{"compound": "thermal ALD of Ti5Si3 on Si/Ti-terminated Ti5Si3(0001) from Ti(CH3)2Cp2, then Si3H8", "system": "doses: 10 Pa for 2 s then 100 Pa for 10 s, with 5 s purges", "method": "a mean-field microkinetic model on rev-vdW-DF2 (worse than guessing on published processes)", "remark": "this model missed its lab check; the model has no sink for the precursor's carbon, so any that stays limits growth; no growth of Ti5Si3; that may be false, as this functional puts deposition too far uphill", "net Si atom uptake per ALD cycle at 100 °C [atoms/nm²]": 0.0050, "net Ti atom uptake per ALD cycle at 100 °C [atoms/nm²]": 0.00}